{"formula": "TlSn₂Te₃", "sg": "P-3m1, #164", "xc": "r2SCAN+rVV10", "net transport spin polarization along the majority-spin direction [%]": 0.00, "r.m.s. velocity on the Fermi surface [10⁵ m/s]": 5.47, "minimum plasma frequency over all directions [eV]": 3.36, "ρλ figure of merit [10⁻¹⁶ Ω m²]": 24.1, "resistivity × electron MFP, best axis [10⁻¹⁶ Ω m²]": 22.8, "ρ × λ (worst-case axis) [10⁻¹⁶ Ω m²]": 24.8}
{"formula": "GaTi₈N₄(3 1 0) surface", "sg": "I4/m, #87", "xc": "r²SCAN", "E_vac − E_F [eV]": 3.8}
{"formula": "SrPd₆Sn₄(10-10) surface", "sg": "P-6m2, #187", "xc": "GGA-PBEsol", "remark": "perhaps lowered by a distortion", "surface formation energy [J/m2]": 1.1}
{"formula": "RbCd₄P₃", "sg": "P4/mmm, #123", "xc": "r2SCAN+rVV10", "phononic thermal conductivity κ_ph parallel to the crystallographic a axis at 300 K from the BTE at the r2SCAN level [W/(m K)]": 1.59, "r2SCAN lattice thermal conductivity κ_L in the b direction at 300 K from the phonon Boltzmann equation [W/(m K)]": 1.59, "κ_L along c at 300 K (r2SCAN-BTE) [W/(m K)]": 0.52, "MFP below which phonons contribute 50% of κ_lat at 300 K (r²SCAN, BTE) [nm]": 8.8, "isotopically pure average lattice thermal conductivity at 300 K (r2SCAN, BTE) [W/(m K)]": 1.24, "four-phonon scattering rate of heat-carrying phonons normalized to their total rate at 300 K (Boltzmann equation, r2SCAN functional) [%]": 19.1}
{"formula": "Er₃CuGeS₇", "sg": "P6₃, #173", "xc": "r2SCAN+rVV10", "average volume per atom [Å³ per atom]": 20}
{"formula": "Ba₄Ag₂O₇", "sg": "P2₁/c, #14", "xc": "r2SCAN+U", "formation enthalpy [eV atom⁻¹]": -2.0}
{"formula": "Zn₃Te₂Se", "sg": "Cc, #9", "xc": "derived from AMSET without the carriers' screening of phonons (r2SCAN's bands fitted to HSE06's, with spin-orbit coupling), and from the phonons' Boltzmann equation (r2SCAN)", "peak p-type ZT at 600 K with the lattice thermal conductivity scaled from 300 K": 0.143}
{"formula": "spinel MgSc₂Te₄(3 1 1) surface", "xc": "r²SCAN", "surface formation energy [J/m2]": 0.5}
{"formula": "RaMn₂As₂", "sg": "I4/mmm, #139", "xc": "r²SCAN", "MFP below which phonons contribute 50% of κ_lat at 300 K (r²SCAN, BTE) [nm]": 23.4, "four-phonon scattering rate of heat-carrying phonons normalized to their total rate at 300 K (Boltzmann equation, r2SCAN functional) [%]": 12.0}
{"formula": "LaNi2AsN", "sg": "Cmcm", "xc": "r²SCAN", "formation enthalpy [eV atom⁻¹]": -0.8}
{"formula": "Bi3GaS6", "sg": "Cmc21", "xc": "perturbation theory (r2SCAN)", "high-frequency dielectric constant ε_∞ used in the AMSET calculation": 10.9}
{"formula": "Ho₃P₂S", "sg": "Immm, #71", "xc": "r²SCAN", "electrical resistivity due to phonon scattering at 300 K in the direction of highest conductivity, calculated with r²SCAN [μΩ-cm]": 13.78}
{"formula": "SrTa₆O₁₆", "sg": "Amm2, #38", "xc": "r2SCANh", "magnetic moment per atom [μ_B/atom]": 0.0}
{"formula": "Tm₃Cu₄Ge₄", "sg": "Immm, #71", "xc": "isotropic Eliashberg theory in r2SCAN", "T_c (isotropic Migdal–Eliashberg) [K]": 0.0}
{"formula": "Ga₂AlN₃(1 0 0) surface", "sg": "Cmc2₁, #36", "xc": "r2SCAN+rVV10", "valence band maximum below the vacuum level [eV]": 6.2}
{"formula": "AgAlTe₂ (silver aluminium telluride)", "sg": "I-42d, #122", "case": "temperature: 300, mass of: Ag, mass: 63.5", "xc": "Boltzmann equation in r2SCAN, with Ag's mass set to 63.5", "r2SCAN Boltzmann-transport lattice thermal conductivity κ_lat at 300 K, averaged over x, y and z, with the mass of one element artificially changed [W/(m K)]": 2.35, "lattice thermal conductivity along the most conductive direction at 300 K (BTE, r2SCAN, atomic mass of one element changed) [W/(m K)]": 2.43, "lattice thermal conductivity along the least conductive direction at 300 K (BTE, r2SCAN, one element's atomic mass modified) [W/(m K)]": 2.17, "κ_lat anisotropy ratio (max/min) at 300 K from the r2SCAN phonon BTE with mass substitution on a single element": 1.12, "κ_lat (avg., isotopically pure, 300 K, r2SCAN-BTE, mass of one element modified) [W/(m K)]": 2.36, "mean phonon Γ/ω at 300 K (r2SCAN BTE, atomic mass of one species altered) [%]": 2.10}
{"formula": "Li₂CaGeO₄ (lithium calcium germanate)", "sg": "I-42m, #121", "xc": "r²SCAN", "formation enthalpy [eV atom⁻¹]": -2.4}
{"formula": "Ta₅Ga₃(1 1 2) surface", "sg": "I4/mcm, #140", "xc": "r²SCAN", "surface formation energy [J/m2]": 2.5}
{"formula": "Cd₅TeS₄", "sg": "I-4, #82", "xc": "r2SCAN with independent particles and HSE06's gap", "spread in the absorption edge across light polarizations [eV]": 0.06, "high-frequency dielectric constant ε_∞ in the independent-particle approximation": 5.71, "maximum theoretical power conversion efficiency (PCE) of a solar absorber layer 500 nm thick [%]": 21.9, "α(589 nm) [per μm]": 2.54}
{"formula": "CuGa3Sb2Te2", "sg": "P-4m2", "xc": "HSEsol", "formation enthalpy [eV atom⁻¹]": -0.3}
{"formula": "N₂S₃O", "sg": "Cc, #9", "xc": "optB86b-vdW", "ρ [g cm⁻³]": 2.12, "energy relative to competing phases [meV per atom]": 368}
{"formula": "ZnGeTeO₆", "sg": "P312, #149", "xc": "r2SCAN+rVV10", "ρ [g cm⁻³]": 6.26, "energy relative to competing phases [meV per atom]": 9, "cohesive energy [eV atom⁻¹]": 4.31}
{"formula": "Tb₂CI₂", "sg": "P-3m1, #164", "xc": "optB86b-vdW", "average volume per atom [Å³ per atom]": 27}
{"formula": "BaTbCuO₂(BO₃)", "sg": "P4bm, #100", "case": "temperature: 300, mass of: Ba, mass: 40.0", "xc": "Boltzmann equation in r2SCAN+U, with Ba's mass set to 40", "mean phonon Γ/ω at 300 K (r2SCAN+U BTE, atomic mass of one species altered) [%]": 3.15, "interband tunnelling share of the lattice thermal conductivity at 300 K (Boltzmann equation, r²SCAN+U, modified mass for one element) [%]": 14.23, "ratio of four-phonon to total scattering for heat-transporting modes at T = 300 K in an r2SCAN+U BTE calculation with the mass of one atomic species altered [%]": 8.9, "phonon mean free path at 50% cumulative lattice thermal conductivity at 300 K (BTE, r2SCAN+U, one element's mass changed) [nm]": 13.9}
{"formula": "ScNi₄As₂", "sg": "P4₂/mnm, #136", "xc": "r²SCAN", "K_0 [GPa]": 169}
{"formula": "Sc₃AlO₆", "sg": "R-3, #148", "xc": "Boltzmann equation in r2SCAN", "off-diagonal share of the lattice thermal conductivity at 300 K from r2SCAN Boltzmann transport [%]": 4.52, "anisotropy factor κ_lat(max)/κ_lat(min) at T = 300 K from the BTE with the r2SCAN meta-GGA": 1.15, "κ_lat along the lowest-conductivity axis (T = 300 K, r²SCAN) [W/(m K)]": 15.67, "mean relative phonon linewidth at 300 K (BTE, r2SCAN) [%]": 1.13, "average κ_L at 300 K (BTE, r2SCAN) [W/(m K)]": 17.20}
{"formula": "LaRhGa₄(0 1 0) surface", "sg": "Cmcm, #63", "xc": "r²SCAN", "E_vac − E_F [eV]": 4.2}
{"formula": "Hg4In3", "sg": "P-1", "case": "(110) surface", "xc": "r²SCAN", "E_vac − E_F [eV]": 4.0}
{"formula": "byströmite (magnesium antimonate)", "case": "temperature: 300, grain: 100", "xc": "Boltzmann equation in PET-MAD, on a structure that the potential relaxed and DFT didn't", "κ_l,avg (grain size 100 nm, 300 K, MLIP-BTE) [W/(m K)]": 13.69}
{"formula": "Al2Te3", "sg": "Cc", "case": "(201) surface", "xc": "r2SCAN+rVV10", "surface formation energy [J/m2]": 0.4}
{"formula": "Cu2NiSiO5", "sg": "C2/m", "xc": "r2SCAN+U", "remark": "without LO-TO splitting", "ω_max(Γ) [1/cm]": 970}
{"formula": "Y2Ni2In", "sg": "P4/mbm", "xc": "r²SCAN", "formation enthalpy [eV atom⁻¹]": -0.5}